First-principles data

Calculations on V_Te^× in B3 beryllium telluride (Te-rich conditions) with r2SCAN yield a formation enthalpy of 4.8 eV. With r2SCAN, we obtain for V_Ge^× in LiNbO3-type zinc metagermanate (Ge-rich conditions) a formation enthalpy of 9.9 eV. Calculations on V_Y^× in TiYSi [P4/nmm, #129] (Y-rich conditions) with r2SCAN yield a formation enthalpy of 3.7 eV. With r2SCAN, we obtain for V_F^× in Be2PbK2F8 [R-3m, #166] (Wyck. 18h, x/a = 0.16, y/b = 0.84, z/c = 0.57, F-rich chemical potentials) a formation enthalpy of 6.3 eV.